DFT results

reduced-density amorphous InGaZnO4 (ρ = 4.75 g cm⁻³), O atom (bonded to 1 In, 1 Ga and 1 Zn; 2.47 Å from the defect) at an O vacancy holding two H (charge 0; as two H on metals; the missing O was bonded to 2 In, 1 Ga and 1 Zn; nearest metals Zn at 2.0 Å, Ga at 2.4 Å, In at 2.5 Å, In at 2.5 Å and Ga at 3.3 Å) by HSE06 on r²SCAN geometries (remark: such values missed their lab check; a learned potential made the glass; the sign means little, as η is near 1) => ¹⁷O NMR quadrupolar coupling parameter C_Q -4.33 MHz
non-crystalline In-Ga oxide of metal composition In:Ga = 3:1, O atom (bonded to 1 In and 3 Ga at 1.90 to 2.50 Å), sample 2, generated by quenching, no defect introduced by LAK on r²SCAN geometries (remark: such values missed their lab check; a learned potential made the glass) => ¹⁷O NMR quadrupolar coupling parameter C_Q 4.28 MHz
amorphous In-Ga-Zn oxide (In:Ga:Zn = 1:1:2), O atom (bonded to 1 In and 2 Zn; 2.93 Å from the defect) at interstitial H (charge -1; as H on metal; nearest metals Zn at 1.7 Å, Zn at 1.7 Å, Zn at 2.7 Å, In at 2.9 Å and Zn at 3.0 Å) by LAK on r²SCAN geometries (remark: such values missed their lab check; a learned potential made the glass; usually not the lowest form at this charge) => ¹⁷O NMR quadrupolar coupling parameter C_Q 5.36 MHz
non-crystalline In-Zn oxide of metal composition In:Zn = 1:1, O atom (bonded to 2 In and 2 Zn at 1.97 to 2.30 Å), sample 4, generated by quenching, no defect introduced by LAK on r²SCAN geometries (remark: such values missed their lab check; a learned potential made the glass) => ¹⁷O NMR quadrupolar coupling parameter C_Q 1.95 MHz
amorphous indium gallium zinc oxide with an atomic ratio of In:Ga:Zn = 3:1:2, O atom (bonded to 1 Ga and 2 Zn; to 1 In, 1 Ga and 1 Zn without the defect; 3.96 Å from the defect) at an O vacancy (charge +2; the missing O was bonded to 1 In, 1 Ga and 2 Zn; nearest metals Ga at 1.9 Å, In at 2.4 Å, Zn at 2.4 Å, Zn at 2.9 Å and Zn at 3.0 Å) by r²SCAN (remark: such values missed their lab check; a learned potential made the glass; includes a lasting rearrangement of the glass) => ¹⁷O NMR quadrupolar coupling parameter C_Q 3.39 MHz, EFG asymmetry parameter η 0.61
amorphous Ga2O3, O atom (bonded to 3 Ga at 1.85 to 1.92 Å) (the higher in coupling of 2 such), defect-free, quenched sample 4 by LAK on r²SCAN geometries (remark: such values missed their lab check; a learned potential made the glass) => ¹⁷O NMR quadrupolar coupling parameter C_Q 6.07 MHz
amorphous indium gallium zinc oxide with an atomic ratio of In:Ga:Zn = 2:1:1, O atom (bonded to 1 In, 1 Ga and 1 Zn; 2.46 Å from the defect) at interstitial H (charge -1; as H on metal; nearest metals Zn at 1.5 Å, Ga at 2.1 Å, In at 2.6 Å, In at 3.2 Å and Ga at 3.5 Å) by r²SCAN (remark: such values missed their lab check; a learned potential made the glass; usually not the lowest form at this charge) => ¹⁷O NMR quadrupolar coupling parameter C_Q 3.92 MHz, EFG asymmetry parameter η 0.35
amorphous indium gallium zinc oxide with an atomic ratio of In:Ga:Zn = 2:2:1, O atom (bonded to 1 In, 1 Ga and 1 Zn; to 2 In, 1 Ga and 1 Zn without the defect; 3.03 Å from the defect) at interstitial H (charge -1; as a hydroxyl; nearest metals Zn at 2.3 Å, Zn at 2.4 Å, Ga at 2.7 Å, Zn at 2.7 Å and Ga at 2.7 Å) by LAK on r²SCAN geometries (remark: such values missed their lab check; a learned potential made the glass; the structure isn't a minimum in HSE06; metals trap two of the electrons, and in HSE06 such forms are almost never as stable as charge +1) => ¹⁷O NMR quadrupolar coupling parameter C_Q 3.80 MHz